When CdFeSeTe [R3m, #160] is calculated with PBEsol (remark: not the ground state), the electronic DOS in a window of about ±0.2 eV centered on the Fermi energy is 1.158 states/eV per atom, the average Fermi velocity is 1.373 10⁵ m/s, the spin polarisation in the vicinity of the Fermi level is -82.43 % and the max. atomic spin moment ms is 3.223 μB.